Computed values

HSE06//r2SCAN+rVV10 run on rearranged form of amorphous SiO2 with free OH, after adsorbing 4.1 HCl per nm², reaction HCl(g) → HCl(surface, split or whole), 1.45 nm² cell (remark: not checked against measurements; a rebuilt layer, which a real surface needn't reach; its edge-sharing tetrahedra may be unusually reactive; one patch of a glass that a learned potential made) finished: integral reaction energy at this coverage, averaged from zero coverage = -0.79 eV, incremental reaction energy, averaged from 2.8 per nm² up to this coverage = -0.18 eV
HSE06 run on zinc monoselenide (ZnSe), titanium dopant on a zinc site, spin-polarized, total moment 0 μB at charge state +2 and 1 μB at charge state +1 (remark: such barriers missed their lab check, and real ones can be far lower) finished: Marcus-theory energy barrier to electron capture, initial charge +2 = 1.88 eV, classical hole capture barrier at charge +1 from the configuration coordinate diagram = 0.01 eV, Marcus barrier height for hole trapping at the defect with charge +1 = 0.01 eV
r2SCAN run on HfO2 (Pca21), Si on Hf's site next to Ti on Hf's site, in its lowest form at each charge (remark: the supercell may bias an open shell's anisotropy; not checked against measurements) finished: P_min (q = -1, EF at VBM), lowest principal value of the elastic dipole tensor Pij (P > 0 for expansion) = -14.9 eV, P2 (principal elastic dipole components ordered P1 ≤ P2 ≤ P3, positive = expansive), q = -1, EF = E_VBM = -9.8 eV, P1 in the -1 charge state for EF = Ev (elastic dipole principal values ordered P1 ≥ P2 ≥ P3, positive for dilatation of the crystal) = 5.1 eV
r2SCAN run on O vacancy near the interface of HfO2/SiO2 on the (110) surface of Si, 0.3 Å deep in amorphous SiO2, measured from interface 2, its first interface with HfO2, at a site with 1 Hf and 1 Si nearest neighbours (remark: one site in one model; shallow levels aren't counted; includes a wider rearrangement of the stack) finished: single stable charge state over the full range of EF in the Si gap = 2 e
r2SCAN+rVV10 run on CF2 adsorbed on the bare a-Al2O3 surface (a = amorphous), associative (non-dissociative) adsorption at 0.90 nm⁻² (remark: one small patch, and a learned potential made the glass; at best metastable, as a reacted form is lower in r2SCAN+rVV10) finished: length of the shortest adsorbate-to-surface C-Al bond = 1.94 Å, length of the shortest adsorbate-to-surface C-O bond = 1.48 Å, largest change in d(C–F) from the free to the adsorbed molecule = 0.047 Å
r2SCAN run on cubic elemental silicon (Si) (Fd-3m), Hf_Si at the 30° Shockley partial, Burgers vector 1/6⟨112⟩, line along ⟨110⟩, glide plane (111), core structure: glide set, with its core atoms paired along the line, one defect per 15.4 Å of line (remark: this method missed its lab check) finished: binding energy to the dislocation in charge state 0 (positive = attractive) = 1.12 eV
binary-encounter-Bethe (BEB) theory on G0W0 levels//ωB97X-D3(BJ) run on gaseous SeEt2, name: diethylselenium (remark: this method missed its lab check) finished: maximum total electron ionization cross section σ_max = 17.0 Å²
rev-vdW-DF2 run on reaction Ru(cod)(CO)3(g) + 9/16 chd(g) → Ru(s) + 0.9062 cod(g) + 15/16 C6H6(g) + 3/2 CO2(g), chd: 1,3-cyclohexadiene, cod: 1,5-cyclooctadiene (remark: this method missed its lab check, putting depositions too far uphill) finished: ΔEel for the reaction = -1.20 eV, Gibbs free energy of reaction at 200 °C and 1 bar partial pressure of each gas = -2.30 eV, Gibbs free energy of reaction at 300 °C and 1 bar partial pressure of each gas = -2.52 eV, Gibbs free energy of reaction at 400 °C and 1 bar partial pressure of each gas = -2.73 eV
HSE06 run on m-zirconium(IV) oxide, chlorine dopant on an oxygen site paired with an aluminum dopant on a zirconium site, charge +1, spin 1/2, on the O site with 3 Zr at a mean 2.09 Å, about C1 symmetry, nucleus: O with 1 Al at 1.97 Å and 3 Zr at 2.18 to 2.60 Å, 2.65 Å from the atom with the most spin (remark: this charge is never the stable one) finished: smallest-magnitude principal value of the ¹⁷O hyperfine tensor = -1.06 MHz, ¹⁷O A-tensor eigenvalue of intermediate magnitude = -1.10 MHz, principal component of A(¹⁷O) with the largest absolute value = -25.9 MHz, core spin-polarisation contribution to A_iso(¹⁷O) = 6.80 MHz
PBE0-D3(BJ)//ωB97X-D3(BJ) run on dissociative electron ionisation of isolated Cr(CO)5(PH3) (products: Cr(CO)4(PH3), CO⁺, 2 e⁻) (remark: not checked against measurements) finished: reaction threshold energy from thermochemistry at 0 K = 15.89 eV
r2SCAN run on Mn at the coincidence interface of Mo(110) with TiN(001), most stable interstitial site, one solute atom per 0.84 nm², matched at 12:10 surface cells, rotated by 26.2°, TiN strained by -1.9% and -4.1% (remark: not checked against measurements; an idealized interface, with no sites tried inside the TiN) finished: ΔE_seg (bulk Mo substitutional reference, negative = exothermic segregation) = -0.36 eV
r2SCAN+rVV10 run on surface-fluorinated bixbyite Y2O3(111) (F coverage: 3.1 atoms/nm²), reaction Y* + 3 F* + 3 H2(g) → Y vacancy + YH3(g) + 3 HF(g) at a top Y atom (originally bonded to 3 O and 3 F), lateral cell area of 1.94 nm² (remark: this method missed its lab check on which materials etch) finished: overall reaction energy, normalised to the number of atoms removed = 16.21 eV
PBEsol + non-self-consistent spin-orbit coupling on rescaled r2SCAN geometries run on Nb3Al (Pm-3n), free-standing 1.09 nm thick (111) film, 15 atomic layers, both faces Al-terminated, 300 K, current along [10-1] (remark: not checked against measurements) finished: Sharvin conductance per width GSh/W at a Fermi-level offset of -0.2 eV = 3.86 G₀/nm, Sharvin conductance per width GSh/W at a Fermi-level offset of -0.1 eV = 3.61 G₀/nm, Sharvin conductance per width GSh/W at a Fermi-level offset of +0.1 eV = 2.47 G₀/nm, Sharvin conductance per width GSh/W at a Fermi-level offset of +0.2 eV = 2.47 G₀/nm
optB88-vdW//rev-vdW-DF2 run on conversion of one adsorbed H2O2 to 2 adsorbed OH species on the rhodium (111) surface precovered by PF3 at an areal density of 3.0 per nm², simulation cell of 1.01 nm² in the surface plane (remark: the same calculation in rev-vdW-DF2 missed its lab check on clean surfaces' barriers; the clean surface's value is doubtful) finished: difference in gas-referenced transition-state energy between the covered and clean surfaces (covered − clean) = -0.01 eV
G0W0@ωB97X-D3(BJ)//ωB97X-D3(BJ) run on gaseous AsFCl2, name: dichlorofluoroarsine finished: vertical ionization energy from occupied level 1 (counted from the HOMO, degenerate levels as one) = 11.3 eV, vertical ionization energy from occupied level 2 (counted from the HOMO, degenerate levels as one) = 12.0 eV, vertical ionization energy from occupied level 3 (counted from the HOMO, degenerate levels as one) = 12.3 eV, vertical ionization energy from occupied level 4 (counted from the HOMO, degenerate levels as one) = 12.8 eV, vertical ionization energy from occupied level 5 (counted from the HOMO, degenerate levels as one) = 13.5 eV, vertical ionization energy from occupied level 6 (counted from the HOMO, degenerate levels as one) = 14.2 eV